Simulation summary

At the PBEsol on r²SCAN+rVV10 geometries level, Sc in place of Al paired with a vacancy of N at the 180° domain wall on (21-30) in wurtzite AlN (an IDB* with a kink every 2½ cells, whose step moves those kinks, charge +1, defect at (0.333, 0.667, 0) and (0.333, 0.667, -0.5) of the non-polar parent's cell, one defect per 82 Å² of wall) (remark: not checked against measurements; uncorrected for its images' field, which can attract the wall) shows a trapping energy of the defect at the domain wall, positive if attractive of 0.271 eV and an abs(E$_{domain}$ 1 − E$_{domain}$ 2) of the defect of 0.178 eV.

At the a collision-limit estimate on CCSD(T)//PBE0-D3(BJ) level, the gas-phase reaction SiH4 → SiH3 + H (remark: not checked against measurements) shows an upper bound on log10(k∞/s⁻¹) at 200 °C of -25.1, an upper bound on log10(k∞/s⁻¹) at 300 °C of -17.6 and an upper bound on log10(k∞/s⁻¹) at 400 °C of -12.4.

At the transition-state theory on r²SCAN+rVV10 level, trichloro(cyclopentadienyl)hafnium adsorbed on clean ruthenium (0001) surface (supercell area of 1.01 nm²) (remark: the adsorbed molecule has a nearly broken bond) shows an Arrhenius parameter E$_a$ of molecular desorption at 250 °C of 3.55 eV, a log₁₀ of the Arrhenius prefactor for desorption of the intact molecule, in s⁻¹, at 250 °C of 18.8, a 150 °C rate constant for desorption as the intact molecule, as log10(k/s⁻¹) of -23.5, a 250 °C rate constant for desorption as the intact molecule, as log10(k/s⁻¹) of -15.4, a 350 °C rate constant for desorption as the intact molecule, as log10(k/s⁻¹) of -9.9 and a 450 °C rate constant for desorption as the intact molecule, as log10(k/s⁻¹) of -6.0.

At the HISS + transition-state theory with a kT/h prefactor level, O vacancy in the vicinity of the a-InGaZnO$_4$/a-SiO$_2$ interface (6.4 Å into the amorphous InGaZnO4 from interface 1, total charge +2, reaction: H in the O vacancy + H on a nearby anion → the vacancy + H2) (remark: one path at one site in one model; the reactants have a lower arrangement; not checked against measurements) shows a log₁₀ of the forward reaction rate (s⁻¹) including zero-point energy at 125 °C of 0.5 and a log₁₀ of the forward reaction rate (s⁻¹) including zero-point energy at 400 °C of 5.8.

According to r2SCAN, an In atom (neighbours O at 2.11, 2.14, 2.18, 2.22, 2.23 and 2.30 Å; nearest metal Zn at 3.13 Å; 2.89 Å from the defect) at interstitial H (charge +1; as a hydroxyl; nearest metals Ga at 2.3 Å, Zn at 2.5 Å, In at 2.6 Å, In at 2.9 Å and Ga at 2.9 Å) in amorphous phase of In-Ga-Zn-O with 1:3:6 cation stoichiometry (remark: not checked against measurements; a learned potential made the glass; without the cell's charged background, about 0.2 eV higher per unit of positive charge; with the core hole its sign may differ) has an In 1s binding energy shift in the initial-state approximation, relative to the In mean in the pristine film of 0.04 eV and an In 1s binding energy shift without final-state effects, relative to the same atom in the absence of the defect of 0.36 eV.

At the HSE06 level, wurtzite ZnO:Mg with 25% cation substitution and Mg columns running along the c axis (relaxed lattice, Zn$_{36}$Mg$_{12}$O$_{48}$ simulation cell) (remark: not checked against measurements) shows a static dielectric constant perpendicular to c at fixed strain of 7.30 and an ε$_{zz}$ (static, z ∥ c) at constant strain of 8.25.

At the PBEsol level, non-polar orthorhombic (Pbcn) Hf0.5Zr0.5O2 with Ga on 3.12% of the cation sites and F on 1.56% of the anion sites (stress-free, one quasi-random Zr16Hf15GaO63F cell) (remark: not checked against measurements) shows a calculated band gap (counting any defect levels) of 4.3 eV.

At the HSE06 level, a $\mathrm{Mn_{Zr}}$ center in baddeleyite (ZrO$_2$) (ground-state configuration in each charge state) (remark: the supercell may bias an open shell's anisotropy; not checked against measurements) shows an ε(0/-1) − E$_{VBM}$ at ΔV/V = -1.5% (hydrostatic) of 2.024 eV, an ε(0/-1) − E$_{VBM}$ at ΔV/V = +1.5% (hydrostatic) of 1.829 eV, a thermodynamic transition level ε(0/-1) relative to the valence band maximum under -2% biaxial strain in the (001) plane of 2.271 eV, a thermodynamic transition level ε(0/-1) relative to the valence band maximum under +2% biaxial strain in the (001) plane of 1.603 eV, a Fermi level above E$_V$ at which the stable charge state changes between 0 and -1, at -1% strain under uniaxial stress along [100] of 1.986 eV and a Fermi level above E$_V$ at which the stable charge state changes between 0 and -1, at +1% strain under uniaxial stress along [100] of 1.855 eV.

At the B2GP-PLYP-D3(BJ)//ωB97X-D3(BJ) level, gaseous Ni(OH)2 (name: dihydroxonickel) (remark: not checked against measurements) shows an AIE of 10.73 eV.

According to r2SCAN, Er on Ge's site in GeSi3 (P-4m2) (an ordered alloy) (remark: may be far off, from a poor partition) has a QTAIM charge of the Er atom with the defect in the -1 charge state of 1.59 e.

According to ωB97X-D3(BJ), the gas-phase reaction Ru(dmbd)(CO)2 + C6H5OH → RuH(OC6H5)(dmbd)(CO)2 (second reactant: a molecular model of a phenolic hydroxyl; surface modeled: an oxidised carbon mask, or a resist; dmbd: 2,3-dimethylbutadiene) has a net charge on the Ru atom in reactant 1 by Hirshfeld partitioning of 0.30 e, a length of the hydrogen–oxygen bond that reacts in the second reactant of 0.96 Å and a Mayer bond order of the reacting H-O bond in the second reactant of 0.96.

At the PBEsol level, the band of the O-H stretch of weakly hydrogen-bonded OH bonded to Si (the higher in wavenumber of 2 such; one mode per cell) at the reacting site before the step O-MoCl4* + H2O → O-MoCl3(OH)* + HCl (earlier: MoCl5 binds at O-H and loses Cl as HCl) on hydroxylated α-cristobalite SiO$_2$(101) (single silanols, 4.9 OH/nm²) (simulation cell of 1.6 nm²) (remark: not checked against measurements) shows an integrated IR absorption intensity per cell, polarised along the surface normal of 3.4 km/mol.

According to r²SCAN+rVV10 on rescaled PBEsol geometries, the (6 -1 1) surface of NiAl (Pm-3m) (unreconstructed, vicinal to Al-ended (100), lowest-energy edge termination in PBEsol at midway chemical potentials, whose least coordinated atom is Al with 7 neighbours, with 1 fewer Al atom per period than the crystal and its terraces would have) (remark: not checked against measurements) has a surface energy γ (chemical potentials midway between the pure elements' limits) of 2.4 J/m^2.

According to r²SCAN-D4//ωB97X-D3(BJ), the reaction NbFCl(g) + e⁻ → NbCl⁺(g) + F(g) + 2e⁻ (remark: not checked against measurements) has a thermodynamic threshold energy at 0 K of 13.72 eV.

At the ωB97M-V without VV10//ωB97X-D3(BJ) level, gaseous Mg(OH)(OMe) (name: hydroxo(methoxo)magnesium) (remark: not checked against measurements) shows an isotropic static electronic polarizability of 6.27 Å^3.

According to ωB97M-V/C-PCM//B3LYP-D4, the reaction SiH(SiH$_3$)$_2$-SiH$_3$ + NH$_2$O⁻ (Si-Si cleavage, aqueous, Si cluster model) (with 3 extra explicit water molecules and 1 M etchant, via an associative route) (remark: this method missed its lab check) has a reactant-complex free energy at 25 °C, referenced to the free reactants of 27.6 kJ mol⁻¹, a ΔG‡(TS1) vs. separated reactants (Si–O formation, 25 °C) of 27.4 kJ mol⁻¹, a relative free energy ΔG of the adduct IM1 at 25 °C (separated reactants taken as zero) of 6.3 kJ mol⁻¹, a ΔG of the second intermediate vs. separated reactants (bond broken, new group bound to the center, 25 °C) of 38.2 kJ mol⁻¹, a TS3 free energy relative to the reactants at infinite separation (Si-O bond-forming step with H transfer, T = 25 °C) of 55.7 kJ mol⁻¹ and a ΔG(separated reactants → product complex) at 25 °C of -57.9 kJ mol⁻¹.

According to r²SCAN+rVV10, tetrakis(ethylmethylamido)hafnium adsorbed on a full inhibitor layer of (dimethylamino)trimethylsilane (bound by SiMe3(NMe2) + H* → SiC3H9* + C2H7N; 2.5 per nm²) on amorphous HfO$_2$ surface with an OH density of 6.7 nm⁻² (supercell area of 1.19 nm²) (remark: one patch of a glass that a learned potential made) has a nearest-neighbor distance from the molecule's C to surface H of 2.45 Å, a precursor Hf height relative to the top of the undisturbed layer (highest heavy atom) of 1.4 Å and a net Bader charge of the adsorbed molecule of 0.01 e.

According to HSE06, an intact N$_2$ molecule in the interstitial space of amorphous In–Ga–Zn oxide (In/Ga/Zn = 3/1/1) (adjacent to a void, where the charge 0 state is an N$_2$ molecule with no metal bound to either N, Fermi energy at the conduction band edge, relative to gaseous N$_2$) (remark: a learned potential made the glass; not checked against measurements; without dispersion; one site in one model) has a formation energy of the defect in the 0 charge state of 1.10 eV.

At the PBEsol level, polar orthorhombic (Pca21) HfO2 with Sn on 12.5% of the cation sites (stress-free, one quasi-random Hf28Sn4O64 cell, uniform polarization reversal with the polar and spacer layers swapping roles) (remark: not checked against measurements) shows a polarization switching barrier of 50.3 meV per formula unit, a reaction energy of polarization switching, E$_{final}$ − E$_{initial}$, without dopant rearrangement of 0.8 meV per formula unit and a half the switched polarization along c of 50.7 μC cm⁻².

At the rev-vdW-DF2//r²SCAN+rVV10 level, HfCl4 adsorbed on a full inhibitor layer of 1-hexyne (bound by BuCCH → C6H9* + ½ H2; 5.4 per nm²) on clean tungsten (110) surface (supercell area of 1.48 nm²) (remark: not checked against measurements) shows a ΔE$_{ads}$ for the molecularly adsorbed state (negative = stable) of -0.37 eV.

At the ωB97M-V/C-PCM//B3LYP-D4 with no outer waters level, the aqueous ligand exchange reaction [MoO$_3$(C$_2$O$_4$)]²⁻ + C$_2$H$_2$O$_4$ → [MoO$_2$(C$_2$O$_4$)$_2$]²⁻ + H$_2$O (ligand, in any protonation state: oxalate) (remark: not checked against measurements, and ωB97M-V/SMD's mean absolute error on binding constants is 8.1 log units) shows a decimal logarithm of the equilibrium constant K at 25 °C of 12.6.

According to rev-vdW-DF2//r²SCAN+rVV10, the reaction 1/2 N2(g) → N(surface) on bare Al(111) following nitrogen adsorption, 3.6 × 10¹⁴ cm⁻² N added (cell area 0.83 nm²) (remark: r2SCAN+rVV10 missed its lab check; a rebuilt layer, which a real surface needn't reach) has a mean ΔE$_{rxn}$ from zero up to this coverage of -1.56 eV and an avg. reaction energy, initial coverage 1.2 nm⁻², final coverage as stated of -1.71 eV.

At the ωB97M-V//ωB97X-D3(BJ) level, the reaction CH$_3$F(g) + e⁻ → CH$_2$F(g) + H⁻(g) (remark: not checked against measurements) shows a thermodynamic threshold energy at 0 K of 3.51 eV.

At the ωB97M-V//ωB97X-D3(BJ) level, gaseous Sn(SiMe3)Cl3 (name: trichloro(trimethylsilyl)tin) shows a Cl(3p) character of the hole left by vertical ionisation of 41 %, a Si(3p) character of the hole left by vertical ionisation of 21 %, a Sn(5p) character of the hole left by vertical ionisation of 11 %, a C(2p) character of the hole left by vertical ionisation of 9 %, a Sn(5s) character of the hole left by vertical ionisation of 7 % and a H(1s) character of the hole left by vertical ionisation of 5 %.